{"compound": "YAl3P2N2", "space_group": "Cm, no. 8", "method": "MACE-MPA-0 (machine-learned potential)", "polycrystalline transverse sound velocity [km/s]": 3.338, "elastic-constant Debye temperature TD [K]": 434.7}
{"compound": "ordered Ge0.375Si0.625", "space_group": "Pm, no. 6", "method": "DFT-PBE", "a-axis length [Å]": 6.820, "b-axis length [Å]": 3.950, "unit cell dimension c [Å]": 6.826}
{"compound": "CdZn2S2Se", "space_group": "P3m1, no. 156", "system": "(11-20)-oriented surface, slab thickness = 5.9 Å", "method": "DFT-PBEsol", "calculated minimum direct band gap [eV]": 2.009}
{"compound": "ordered SnSe0.25S0.75", "space_group": "Pm-3m, no. 221", "method": "DFT (LDA)", "remark": "doubtful: it includes the strain energy of another functional's geometry", "enthalpy of mixing ΔH_mix from the Fm-3m end members SnSe and SnS [meV atom⁻¹]": 11.05}
{"compound": "hafnium nickel antimonide (Hf6NiSb2)", "space_group": "P31m, no. 157", "method": "DFT-PBE", "DOS near EF (about ±0.4 eV) [states/eV per atom]": 0.641}
{"compound": "intermetallic NbW2Mo2", "space_group": "Cm, no. 8", "method": "DFT-PBE", "separation of the closest pair of atoms [Å]": 2.727}
{"compound": "ordered In0.25Al0.75N", "space_group": "P3m1, no. 156", "system": "(11-20)-oriented surface, slab thickness = 6.4 Å", "method": "DFT-PBE", "E_vac − E_VBM [eV]": 5.52}
{"compound": "ZrSnS2Se2", "space_group": "P2/m", "system": "sheet, 3 layers", "method": "r²SCAN+rVV10+SOC", "work function Φ [eV]": 6.36}
{"compound": "InN", "space_group": "F-43m", "method": "DFT-PBEsol", "remark": "doubtful", "polycrystalline longitudinal sound velocity [km/s]": 5.392, "polycrystalline transverse sound velocity [km/s]": 2.667, "elastic-constant Debye temperature TD [K]": 357.4, "experimental value": "InN (P63mc): Debye temperature 660 K (calorimetric, fit over narrow temperature range, heat capacity Debye fit)"}
{"compound": "rutile GeO2", "space_group": "P42/mnm", "system": "(101) surface, 4.8 Å film", "method": "DFT-r2SCAN", "electron affinity (EA) [eV]": 4.36}
{"compound": "rhombohedral C3S", "space_group": "R3m, no. 160", "method": "DFT-PBEsol", "a-axis length [Å]": 7.091, "unit cell dimension c [Å]": 25.06, "experimental value": "a = 7.15, c = 25.56 Å (hatrurite)"}
{"compound": "CdZnSSe", "space_group": "P3m1", "method": "DFT-PBEsol", "a-axis length [Å]": 4.047, "unit cell dimension c [Å]": 6.649, "density ρ [g/cm^3]": 5.085, "average nearest-neighbor distance [Å]": 2.402, "separation of the closest pair of atoms [Å]": 2.316}
{"compound": "Hf2V2GeSi", "space_group": "P4mm", "system": "Mo substituting for V, 1 in 8", "method": "DFT-PBEsol", "DOS near EF (about ±0.4 eV) [states/eV per atom]": 0.440}
{"compound": "4H-zinc(II) sulfide", "system": "neutral Zn vacancy (site 1 of 2), +1.6% biaxial strain in the (0001) plane, 32-atom supercell", "method": "DFT-PBEsol", "average outward displacement of the defect's nearest neighbors [Å]": -0.026, "largest displacement magnitude among host-lattice atoms [Å]": 0.080}
{"compound": "6R-calcium disilicide", "system": "Al atom occupying a Si lattice site (site 1 of 2), with 25% aluminum", "method": "DFT-PBEsol", "DOS near EF (about ±0.4 eV) [states/eV per atom]": 0.301}
{"compound": "Li5NCl2", "space_group": "R-3m, no. 166", "system": "(11-20)-oriented surface, slab thickness = 7.2 Å", "method": "r²SCAN+D3(BJ)", "calculated band gap [eV]": 2.02}
{"compound": "ordered CdSe0.75S0.25", "space_group": "P-43m, no. 215", "system": "neutral Cd vacancy, 32-atom supercell, referenced to the pure elements", "method": "MACE-MPA-0 (machine-learned potential)", "formation enthalpy [eV]": 2.17}
{"compound": "hafnium orthosilicate", "space_group": "I41/amd, no. 141", "system": "(110)-oriented surface, slab thickness = 4.6 Å", "method": "DFT-PBE", "E_vac − E_VBM [eV]": 7.83}
{"compound": "intermetallic Fe2CoNi", "space_group": "Pmmm, no. 47", "system": "(110)-oriented surface, slab thickness = 6.1 Å", "method": "DFT-r2SCAN", "remark": "doubtful: it includes the strain energy of another functional's geometry", "E_surf [J m⁻²]": 2.31}
{"compound": "rock-salt CdS", "space_group": "Fm-3m", "system": "neutral S interstitial, 32-atom cell, S-rich", "method": "r²SCAN+D3(BJ)", "remark": "doubtful: it includes the strain energy of another functional's geometry", "formation enthalpy [eV]": 1.32}
{"compound": "NbWSe3Te", "space_group": "P3m1", "system": "V substituting for Nb, 1 in 4", "method": "PBE+D3(BJ)", "substitution energy [eV]": 0.27}
{"compound": "lanthanum aluminum tantalum oxide (LaAlTa2O8)", "space_group": "Cm, no. 8", "method": "MACE-MPA-0 (machine-learned potential)", "heat of formation [eV per atom]": -3.09}
{"compound": "LaC2", "system": "(110) film, about 14 Å thick, with Sr for the outermost La", "method": "DFT-PBE", "DOS near EF (about ±0.2 eV) [states/eV per atom]": 0.234}
{"compound": "SnBiSbTe4", "space_group": "R3m, no. 160", "system": "2D sheet, thickness 1 layer", "method": "PBE0", "calculated minimum direct band gap [eV]": 1.620}